DFT results

B19 IrW, (100)-oriented surface / r2SCAN / workfunction 4.99 eV
ZrGeSi₂ [Cmcm] / r2SCAN / E_f -0.33 eV per atom
NiAs-type rhodium monotelluride / r2SCAN / ρ 9.58 g/cm3 / atomisation energy per atom 4.20 eV per atom / total density of states (TDOS) at EF 0.58 per eV per atom
PaIn3 [Pm-3m] / r²SCAN+rVV10 / ρ 9.72 g/cm3 / atomisation energy per atom 3.95 eV per atom / total density of states (TDOS) at EF 1.127 per eV per atom
RhCu₃Cl₆ [R3], hydrogen interstitial (Hᵢ) / r²SCAN, against HSE06's band edges / donor depth below Ec 1.04 eV / acceptor transition level relative to the valence band maximum 2.02 eV / deepest defect level measured from the nearest band edge 1.04 eV
4H-SiC sample with 10^17.8 aluminum impurity atoms per cubic centimeter, grown at an anion share of 1 and a temperature of 2000 °C / VASP (PBEsol with hybrid band edges) / log₁₀ of the valence-band hole concentration in cm⁻³ 15.75 / common logarithm of the compensating charge per cubic centimetre 14.33 / log₁₀ of the solute saturation concentration in cm⁻³ 20.11 / chemical potential excess over saturation -1.64 eV
zinc-blende boron phosphide / r2SCAN / ρ 2.97 g/cm3 / ΔE vs. competing phases -294 meV atom⁻¹ / atomisation energy per atom 5.27 eV per atom [measured: density = 2.9 g/cm³ (sphalerite, low-temperature form), cohesive energy = 5.04 eV per atom (heats of formation)]
Pt₁₀Li₅K₂ [Amm2] / PBE / volume per atom 18.8 Å³/atom
P–Be in Al6Ga30N36 / HSE06 level and multiphonon plus radiative capture, with detailed balance / DLTS peak temp. 642 K
Zn₂P₂SeS₅ [P1̄] / HSE06+D3 / computed minimum vertical gap between the valence and conduction bands 3.33 eV / ρ 3.71 g/cm3 / ΔE vs. competing phases 3 meV atom⁻¹
La₂NSe [R3̄m], (101̄7)-oriented surface / r2SCAN / workfunction 2.30 eV
Na₂Ge₄O₉ [C2], hydrogen interstitial (Hᵢ) / r²SCAN, against HSE06's band edges / interstitial hydrogen donor depth EC − ED 0.71 eV / acceptor transition level relative to the valence band maximum 4.02 eV / deepest defect level measured from the nearest band edge 0.71 eV
Ni₂LaSi₂ [I4/mmm], (102)-oriented surface, no spin / r²SCAN+rVV10 / workfunction 4.08 eV
RbHoO2 [R-3m] / r2SCAN / E_f -2.99 eV per atom
NaNbN2 [I-42d] / r2SCAN / ρ 3.83 g/cm3 / atomisation energy per atom 5.24 eV per atom
HgCa₂Br₆ [R3̄] / HSE06 / computed minimum vertical gap between the valence and conduction bands 3.44 eV
Sn₂Cu₄Sr [I4/mcm] / PBE / volume per atom 19.1 Å³/atom
Ge, doped with 10^20.48 cm⁻³ Ga, grown at 900 °C / our DFT code (r²SCAN) / log₁₀ of the valence-band hole concentration in cm⁻³ 20.48
tin defect in Al₂₇Ga₁₉In₂N₄₈ / our DFT code (r²SCAN, Freysoldt) / depth of the thermodynamic transition level ε(+/−) -0.206 eV / U parameter of the defect centre 0.496 eV / energy for optical ionization 0.989 eV
Al₇Pd₂Ti [I4/mmm] / r2SCAN / magnetic moment per atom 0.00 Bohr magnetons per atom
3C polytype of SiC containing 10^19 Ga dopant atoms/cm³ after growth at 2200 °C with anion share 1 / HSE06 defect energies with charge correction / acceptor energy level 0.181 eV
Sn₂CuPtLa [P4/nmm] / r2SCAN / E_f -0.70 eV per atom
alpha-pentatantalum trisilicide / r²SCAN+rVV10 / ρ 13.08 g/cm3 / ΔE vs. competing phases -60 meV atom⁻¹ / atomisation energy per atom 7.70 eV per atom / total density of states (TDOS) at EF 0.33 per eV per atom [measured: density = 13.06 g/cm³ (X-ray)]
GaZnCu₆ [Fm3̄m] / r2SCAN / E_f -0.09 eV per atom
PtHfLi₂Sb₂ [P4̄m2] / r²SCAN+rVV10 / magnetic moment per atom 0.00 Bohr magnetons per atom
Tl₂Zr₂C [P3̄m1] / r2SCAN / ρ 10.04 g/cm3 / atomisation energy per atom 5.14 eV per atom / total density of states (TDOS) at EF 0.345 per eV per atom
Pt₅Th [P6/mmm] / r²SCAN+rVV10 / ρ 18.33 g/cm3 / atomisation energy per atom 7.02 eV per atom / total density of states (TDOS) at EF 0.76 per eV per atom
monoclinic lithium zirconate [C2/c] / r²SCAN+rVV10 / ρ 4.24 g/cm3 / ΔE vs. competing phases -22 meV atom⁻¹ / atomisation energy per atom 5.96 eV per atom [measured: density = 4.15 g/cm³]
Nb₂MgB₅ [R3̄m] / r2SCAN / volume per atom 10.1 Å³/atom
PdYSi₃ [I4mm], (100)-oriented surface / r2SCAN / r²SCAN adsorption energy E_ads of molecularly adsorbed H₂ -0.20 eV
lanthanum silver oxysulfide [P4/nmm] / r²SCAN+rVV10 / E_f -2.25 eV per atom
GaSb grown in a hydrogen ambient (10^−3 bar, 400 °C, anion share 0.6) with Zn at a doping level of 10^18.2 cm⁻³ and given a post-growth anneal at 350 °C / VASP (PBEsol with hybrid band edges) (remark: in holes, at the solubility limit) / doping limit in cm⁻³ (log10) 20.01